First-principles data

Q: What does r²SCAN give for Li3Ti3V5Co8Si8(100) surface in No. 25 (treated as non-magnetic) (remark: may be polar)?
A: The surface energy per unit area is 2.51 J/m2.

Q: What does r2SCAN+rVV10 give for Zn2Ga4Cr3Te12(001) surface in No. 12?
A: The surface energy per unit area is 0.13 J/m2.

Q: What does r²SCAN give for Ra3GaN3(210) surface in No. 123?
A: The surface energy per unit area is 0.40 J/m2.

Q: What does r²SCAN give for MoO3(11-20) surface in No. 161?
A: The surface energy per unit area is 0.59 J/m2.

Q: What does r2SCAN+rVV10 give for Chevrel-phase MgMo3Se4(100) surface in No. 2?
A: The surface energy per unit area is 0.42 J/m2.

Task: estimate the GGA-PBEsol result for Ti5Ga2(10-1) surface in No. 11.
Answer: surface energy per unit area 2.12 J/m2

Task: estimate the r²SCAN result for YHfRe4(21-30) surface in No. 186.
Answer: surface energy per unit area 2.71 J/m2

Task: estimate the r²SCAN result for RbCu2TaS4(11-1) surface in No. 12.
Answer: surface energy per unit area 0.27 J/m2

Q: What does r²SCAN give for Sr11CaGdBi11Cu12S36(111) surface in No. 6 (remark: perhaps lowered by a distortion)?
A: The surface energy per unit area is 0.50 J/m2.

Q: What does r2SCAN+D4 give for LuSeCl(001) surface in No. 59?
A: The surface energy per unit area is 0.09 J/m2.

Q: What does r²SCAN give for O3-NaScO2(10-14) surface?
A: The surface energy per unit area is 0.88 J/m2.

Q: What does GGA-PBEsol give for MgSiTe3(001) surface in No. 2?
A: The surface energy per unit area is 0.06 J/m2.

Task: estimate the r²SCAN result for ThIr4Pt8(101) surface in No. 139.
Answer: surface energy per unit area 1.77 J/m2

Q: What does r2SCAN+rVV10 give for Sr2TaN3(010) surface in No. 15?
A: The surface energy per unit area is 0.90 J/m2.

Task: estimate the r²SCAN result for the (10-11) surface of Hf2W3Al in P63/mmc.
Answer: surface energy per unit area 2.77 J/m2

Q: What does r²SCAN give for (NH4)3LiSn4F12(02-1) surface in No. 1?
A: The surface energy per unit area is 0.14 J/m2.

Q: What does LDA give for La5Sc(132) surface in No. 63?
A: The surface energy per unit area is 0.95 J/m2.

Task: estimate the r²SCAN result for Cu3WO6(110) surface in No. 205.
Answer: surface energy per unit area 0.67 J/m2

Task: estimate the r²SCAN result for Ca6RhCu3Zn2As6(30-34) surface in No. 189.
Answer: surface energy per unit area 0.90 J/m2

Task: estimate the GGA-PBEsol result for Rh3In5SiTe(331) surface in No. 42.
Answer: surface energy per unit area 1.12 J/m2

Q: What does r²SCAN give for BaLaAlTiO6(001) surface in No. 99 (remark: may be polar)?
A: The surface energy per unit area is 1.27 J/m2.

Q: What does r²SCAN give for GaAl7Sb8(20-23) surface in No. 156?
A: The surface energy per unit area is 0.68 J/m2.

Q: What does r2SCAN+rVV10 give for CuBS2(100) surface in No. 33?
A: The surface energy per unit area is 0.54 J/m2.

Task: estimate the r²SCAN result for BiNb11Te16(001) surface in No. 6.
Answer: surface energy per unit area 0.21 J/m2